DFT (r2SCAN) run on amorphous In-Ga-Zn-O (In:Ga:Zn = 1:4:1), Ga atom (bonded to 5 O; 2.91 Å from the defect) at an O vacancy holding two H (charge +2; as one H on metal and a hydroxyl; the missing O was bonded to 1 In, 1 Ga and 1 Zn; nearest metals Ga at 2.1 Å, Zn at 2.2 Å, In at 2.7 Å, Ga at 2.8 Å and Zn at 3.1 Å) (remark: not checked against measurements; a learned potential made the glass; without the cell's charged background, about 0.2 eV higher per unit of positive charge; with the core hole its sign may differ) finished: Ga 1s XPS binding energy shift (initial-state approximation) referenced to the mean of all Ga sites in the defect-free film = 0.30 eV, Ga 1s binding energy shift in the initial-state approximation, relative to the same atom without the defect = 0.37 eV
DFT (r2SCAN) run on amorphous indium-gallium oxide (1:5 In:Ga), Ga atom (with a share of the trapped electrons; neighbours O at 1.86, 1.91 and 1.98 Å; nearest metal Ga at 2.38 Å; 5.47 Å from the defect) at interstitial H (charge -1; as a hydroxyl; nearest metals Ga at 2.6 Å, Ga at 2.6 Å, Ga at 2.8 Å, Ga at 2.8 Å and In at 3.0 Å) (remark: not checked against measurements; a learned potential made the glass; the structure isn't a minimum in HSE06; metals trap two of the electrons, and in HSE06 such forms are almost never as stable as charge +1; includes a lasting rearrangement of the glass; without the cell's charged background, about 0.2 eV higher per unit of positive charge; with the core hole its sign may differ) finished: Ga 1s XPS binding energy shift (initial-state approximation) referenced to the mean of all Ga sites in the defect-free film = 0.27 eV, Ga 1s binding energy shift in the initial-state approximation, relative to the same atom without the defect = -0.29 eV
DFT (r2SCAN) run on amorphous Ga-Zn oxide (Ga:Zn = 5:1), Ga atom (bonded to 5 O; to 6 O without the defect; 1.98 Å from the defect) at an O vacancy (charge +2; the missing O was bonded to 3 Ga; nearest metals Ga at 2.0 Å, Ga at 2.1 Å, Ga at 2.7 Å, Ga at 2.9 Å and Ga at 3.3 Å) (remark: not checked against measurements; a learned potential made the glass; includes a lasting rearrangement of the glass; without the cell's charged background, about 0.2 eV higher per unit of positive charge; with the core hole its sign may differ) finished: Ga 1s XPS binding energy shift (initial-state approximation) referenced to the mean of all Ga sites in the defect-free film = -0.04 eV, Ga 1s binding energy shift in the initial-state approximation, relative to the same atom without the defect = -0.08 eV
DFT (r2SCAN) run on amorphous gallium-zinc oxide (1:5 Ga:Zn), Ga atom (bonded to 4 O; 3.84 Å from the defect) at an O vacancy holding two H (charge 0; as two H on metals; the missing O was bonded to 1 Ga and 3 Zn; nearest metals Ga at 1.8 Å, Zn at 2.0 Å, Zn at 2.7 Å, Zn at 2.8 Å and Zn at 3.1 Å) (remark: not checked against measurements; a learned potential made the glass; with the core hole its sign may differ) finished: Ga 1s XPS binding energy shift (initial-state approximation) referenced to the mean of all Ga sites in the defect-free film = -0.23 eV, Ga 1s binding energy shift in the initial-state approximation, relative to the same atom without the defect = -0.15 eV
DFT (r2SCAN) run on amorphous indium-gallium oxide (1:2 In:Ga), Ga atom (bonded to 4 O; 3.13 Å from the defect) at an O vacancy holding two H (charge 0; as two H on metals; the missing O was bonded to 1 In and 2 Ga; nearest metals Ga at 2.0 Å, Ga at 2.2 Å, In at 2.3 Å, Ga at 2.8 Å and Ga at 3.5 Å) (remark: not checked against measurements; a learned potential made the glass; with the core hole its sign may differ) finished: Ga 1s XPS binding energy shift (initial-state approximation) referenced to the mean of all Ga sites in the defect-free film = -0.24 eV, Ga 1s binding energy shift in the initial-state approximation, relative to the same atom without the defect = 0.01 eV
DFT (r2SCAN) run on amorphous Ga-Zn oxide (Ga:Zn = 2:1), Ga atom (bonded to 4 O; 3.28 Å from the defect) at an O vacancy holding two H (charge 0; as two H on metals; the missing O was bonded to 2 Ga and 1 Zn; nearest metals Ga at 1.7 Å, Ga at 1.9 Å, Zn at 2.0 Å, Zn at 3.0 Å and Ga at 3.1 Å) (remark: not checked against measurements; a learned potential made the glass; with the core hole its sign may differ) finished: Ga 1s XPS binding energy shift (initial-state approximation) referenced to the mean of all Ga sites in the defect-free film = -0.43 eV, Ga 1s binding energy shift in the initial-state approximation, relative to the same atom without the defect = -0.08 eV
DFT (r2SCAN) run on amorphous In-Ga-Zn-O (In:Ga:Zn = 3:2:1), Ga atom (bonded to 4 O; 3.26 Å from the defect) at an O vacancy holding one H (charge +1; as H on metal; the missing O was bonded to 4 In; nearest metals In at 2.0 Å, In at 2.2 Å, In at 2.2 Å, In at 2.3 Å and Ga at 3.3 Å) (remark: not checked against measurements; a learned potential made the glass; without the cell's charged background, about 0.2 eV higher per unit of positive charge; with the core hole its sign may differ) finished: Ga 1s XPS binding energy shift (initial-state approximation) referenced to the mean of all Ga sites in the defect-free film = 0.44 eV, Ga 1s binding energy shift in the initial-state approximation, relative to the same atom without the defect = 0.29 eV
DFT (r2SCAN) run on amorphous In-Ga-Zn-O (In:Ga:Zn = 2:3:1), Ga atom (bonded to 5 O; 3.90 Å from the defect) at an O vacancy with one H 2.1 Å away (charge -1; as H on metal; the missing O was bonded to 1 In and 2 Ga; the metals nearest to the vacant site are Ga at 1.6 Å, Ga at 1.6 Å, In at 2.3 Å, Ga at 3.5 Å and Ga at 3.8 Å) (remark: not checked against measurements; a learned potential made the glass; metals trap two of the electrons, and in HSE06 such forms are almost never as stable as charge +1; without the cell's charged background, about 0.2 eV higher per unit of positive charge; with the core hole its sign may differ) finished: Ga 1s XPS binding energy shift (initial-state approximation) referenced to the mean of all Ga sites in the defect-free film = -0.26 eV, Ga 1s binding energy shift in the initial-state approximation, relative to the same atom without the defect = 0.14 eV
DFT (r2SCAN) run on amorphous In-Ga-Zn-O (In:Ga:Zn = 1:3:2), Ga atom (bonded to 4 O; 3.80 Å from the defect) at an O vacancy with one H 3.9 Å away (charge -1; as H on metal; the missing O was bonded to 1 Ga and 3 Zn; the metals nearest to the vacant site are Ga at 1.6 Å, Zn at 1.6 Å, Ga at 2.0 Å, Ga at 3.2 Å and Ga at 3.3 Å) (remark: not checked against measurements; a learned potential made the glass; it may ionize in a larger cell; metals trap two of the electrons, and in HSE06 such forms are almost never as stable as charge +1; without the cell's charged background, about 0.2 eV higher per unit of positive charge; with the core hole its sign may differ) finished: Ga 1s XPS binding energy shift (initial-state approximation) referenced to the mean of all Ga sites in the defect-free film = 0.05 eV, Ga 1s binding energy shift in the initial-state approximation, relative to the same atom without the defect = -0.03 eV
DFT (r2SCAN) run on amorphous indium-gallium oxide (1:1 In:Ga), Ga atom (bonded to 4 O; 2.34 Å from the defect) at an O vacancy (charge +2; the missing O was bonded to 3 Ga; nearest metals Ga at 2.0 Å, Ga at 2.2 Å, Ga at 2.3 Å, Ga at 3.2 Å and In at 3.5 Å) (remark: not checked against measurements; a learned potential made the glass; without the cell's charged background, about 0.2 eV higher per unit of positive charge; with the core hole its sign may differ) finished: Ga 1s XPS binding energy shift (initial-state approximation) referenced to the mean of all Ga sites in the defect-free film = 0.32 eV, Ga 1s binding energy shift in the initial-state approximation, relative to the same atom without the defect = 0.25 eV
DFT (r2SCAN) run on amorphous In-Ga-Zn-O (In:Ga:Zn = 1:1:2), Ga atom (bonded to 4 O; 3.81 Å from the defect) at an O vacancy holding one H (charge +1; as H on metal; the missing O was bonded to 1 Ga and 3 Zn; nearest metals Zn at 1.8 Å, Zn at 1.8 Å, Zn at 2.2 Å, Ga at 2.7 Å and Zn at 3.3 Å) (remark: not checked against measurements; a learned potential made the glass; without the cell's charged background, about 0.2 eV higher per unit of positive charge; with the core hole its sign may differ) finished: Ga 1s XPS binding energy shift (initial-state approximation) referenced to the mean of all Ga sites in the defect-free film = 0.06 eV, Ga 1s binding energy shift in the initial-state approximation, relative to the same atom without the defect = 0.08 eV
DFT (r2SCAN) run on amorphous In-Ga-Zn-O (In:Ga:Zn = 4:1:1), Ga atom (bonded to 4 O and 1 H; to 6 O without the defect; 1.74 Å from the defect) at an O vacancy with one H 3.6 Å away (charge -1; as H on metal; the missing O was bonded to 2 In, 1 Ga and 1 Zn; the metals nearest to the vacant site are Zn at 1.8 Å, In at 1.8 Å, Zn at 2.5 Å, In at 2.7 Å and In at 3.5 Å) (remark: not checked against measurements; a learned potential made the glass; it may ionize in a larger cell; metals trap two of the electrons, and in HSE06 such forms are almost never as stable as charge +1; without the cell's charged background, about 0.2 eV higher per unit of positive charge; with the core hole its sign may differ) finished: Ga 1s XPS binding energy shift (initial-state approximation) referenced to the mean of all Ga sites in the defect-free film = -0.07 eV, Ga 1s binding energy shift in the initial-state approximation, relative to the same atom without the defect = 0.07 eV
DFT (r2SCAN) run on amorphous gallium-zinc oxide (1:1 Ga:Zn), Ga atom (bonded to 4 O; 3.66 Å from the defect) at an O vacancy (charge +2; the missing O was bonded to 2 Ga and 1 Zn; nearest metals Ga at 2.0 Å, Ga at 2.4 Å, Zn at 2.7 Å, Ga at 3.5 Å and Ga at 3.7 Å) (remark: not checked against measurements; a learned potential made the glass; without the cell's charged background, about 0.2 eV higher per unit of positive charge; with the core hole its sign may differ) finished: Ga 1s XPS binding energy shift (initial-state approximation) referenced to the mean of all Ga sites in the defect-free film = 0.64 eV, Ga 1s binding energy shift in the initial-state approximation, relative to the same atom without the defect = 0.53 eV
DFT (r2SCAN) run on amorphous In-Ga-Zn-O (In:Ga:Zn = 1:3:6), Ga atom (bonded to 4 O; 3.43 Å from the defect) at an O vacancy (charge 0; the missing O was bonded to 1 Ga and 3 Zn; nearest metals Zn at 1.5 Å, Ga at 2.2 Å, Zn at 2.4 Å, Zn at 2.6 Å and Ga at 3.1 Å) (remark: not checked against measurements; a learned potential made the glass; it may ionize in a larger cell; with the core hole its sign may differ) finished: Ga 1s XPS binding energy shift (initial-state approximation) referenced to the mean of all Ga sites in the defect-free film = 0.00 eV, Ga 1s binding energy shift in the initial-state approximation, relative to the same atom without the defect = -0.19 eV
DFT (r2SCAN) run on low-density a-InGaZnO4 model with ρ = 4.75 g·cm⁻³, Ga atom (bonded to 4 O; 3.68 Å from the defect) at an O vacancy holding two H (charge 0; as two H on metals; the missing O was bonded to 1 In and 3 Zn; nearest metals Zn at 1.8 Å, In at 1.9 Å, Zn at 2.0 Å, Zn at 3.2 Å and Zn at 3.2 Å) (remark: not checked against measurements; a learned potential made the glass; includes a lasting rearrangement of the glass; with the core hole its sign may differ) finished: Ga 1s XPS binding energy shift (initial-state approximation) referenced to the mean of all Ga sites in the defect-free film = -0.04 eV, Ga 1s binding energy shift in the initial-state approximation, relative to the same atom without the defect = -0.12 eV
DFT (r2SCAN) run on amorphous Ga2O3, Ga atom (bonded to 4 O; 3.14 Å from the defect) at an O vacancy (charge +2; the missing O was bonded to 3 Ga; nearest metals Ga at 2.0 Å, Ga at 2.2 Å, Ga at 2.6 Å, Ga at 3.1 Å and Ga at 3.4 Å) (remark: not checked against measurements; a learned potential made the glass; without the cell's charged background, about 0.2 eV higher per unit of positive charge; with the core hole its sign may differ) finished: Ga 1s XPS binding energy shift (initial-state approximation) referenced to the mean of all Ga sites in the defect-free film = 0.41 eV, Ga 1s binding energy shift in the initial-state approximation, relative to the same atom without the defect = 0.17 eV
DFT (r2SCAN) run on amorphous Ga-Zn oxide (Ga:Zn = 1:2), Ga atom (neighbours O at 1.83, 1.83, 1.84 and 1.92 Å; nearest metal Zn at 3.05 Å), defect-free, quenched sample 3 (remark: not checked against measurements; a learned potential made the glass) finished: Ga 1s XPS binding energy shift (initial-state approximation) referenced to the mean of all Ga sites in the defect-free film = -0.32 eV
DFT (r2SCAN) run on amorphous indium-gallium oxide (2:1 In:Ga), Ga atom (bonded to 5 O; 3.57 Å from the defect) at an O vacancy (charge +2; the missing O was bonded to 3 In; nearest metals In at 2.3 Å, In at 2.6 Å, Ga at 2.9 Å, In at 3.3 Å and Ga at 3.4 Å) (remark: not checked against measurements; a learned potential made the glass; without the cell's charged background, about 0.2 eV higher per unit of positive charge; with the core hole its sign may differ) finished: Ga 1s XPS binding energy shift (initial-state approximation) referenced to the mean of all Ga sites in the defect-free film = -0.12 eV, Ga 1s binding energy shift in the initial-state approximation, relative to the same atom without the defect = 0.01 eV
DFT (r2SCAN) run on amorphous In-Ga-Zn-O (In:Ga:Zn = 1:2:1), Ga atom (bonded to 4 O; 3.43 Å from the defect) at an O vacancy with one H 3.3 Å away (charge -1; as H on metal; the missing O was bonded to 2 Ga and 1 Zn; the metals nearest to the vacant site are In at 1.5 Å, Ga at 1.8 Å, Zn at 2.1 Å, In at 3.2 Å and Ga at 3.3 Å) (remark: not checked against measurements; a learned potential made the glass; metals trap two of the electrons, and in HSE06 such forms are almost never as stable as charge +1; without the cell's charged background, about 0.2 eV higher per unit of positive charge; with the core hole its sign may differ) finished: Ga 1s XPS binding energy shift (initial-state approximation) referenced to the mean of all Ga sites in the defect-free film = -0.25 eV, Ga 1s binding energy shift in the initial-state approximation, relative to the same atom without the defect = -0.56 eV